1. Ge(100)-(2×1), with one OH and one H on each dimer, and every OH on the same side of the row, band of the torsion of OH bonded to Ge (one mode per cell) at the reacting site after the step O-H* + HfCl4 → O-HfCl3* + HCl, 1.3 nm² cell: PBEsol (remark: not checked against measurements; the product may have lower forms; rough, from few k-points) infrared intensity (per cell, summed over both in-plane directions) 260 km/mol